Calculated properties

An atomically thin sheet of TiSSe (cell parameters taken from SnSSe) was studied in LDA (remark: doubtful), where its EA equals 5.55 eV. Within HSE06@PBE, an atomically thin sheet of lead chloride PbCl₂ is found to have an EA of 4.05 eV. An atomically thin sheet of SbInSe₂Te was studied in revPBE+D3(BJ) (remark: doubtful), where its EA equals 4.74 eV. An atomically thin sheet of hafnium titanium sulfide Hf₃TiS₈ was studied in PBEsol, where its EA equals 5.58 eV. Within r2SCAN, a sheet of MoSTe (+2% uniaxial strain along a shortest lattice vector, other dimensions held) (remark: doubtful) is found to have an EA of 5.12 eV. An atomically thin sheet of Sn₃GeS₈ (uniaxially strained by +2% along a shortest lattice vector) was studied in r2SCAN, where its EA equals 5.56 eV. An atomically thin sheet of Al₂SeS (cell parameters taken from Ga₂SeS) was studied in PBEsol (remark: doubtful), where its EA equals 4.05 eV. Within RPBE, a sheet of InBiSb4Se6Te3 (remark: doubtful) is found to have an EA of 4.55 eV.